Ag1 Ba1 I3 (space group #12) / r2SCAN+D4 / hole mass (harmonic mean over directions) 0.683 m_e
Ge3Pb5 (space group R3m) / r²SCAN / lowest optical phonon at the zone centre (negative if imaginary) 15.61 cm⁻¹